First-principles data

We ran transition-state theory on optB88-vdW//r2SCAN+rVV10 (no better than guessing on published processes) on the initial uptake of RuO4 after the inhibitor butylphosphonic acid (100 Pa; a layer with a one-molecule gap in each cell wherever it stays, which leaves SiOCH with none) on bare Cu(111) against SiOCH (modelled by methylated amorphous SiO2 with 2.8 Si-CH3 and 1.4 OH per nm²) (precursor gas at 10 Pa) (remark: r2SCAN+rVV10 missed its lab check on sticking probabilities; first steps on ideal surfaces, not a film's selectivity; one patch of a glass that a learned potential made; the slab may have a lower form; this approach missed its lab check on selectivity; uptake on Cu(111) is rough; uptake on SiOCH may be too low) and found that its log10 of the uptake rate on Cu(111) over that on SiOCH (150 °C) is 7.3 and its log10 of the uptake rate on Cu(111) over that on SiOCH (250 °C) is 5.8.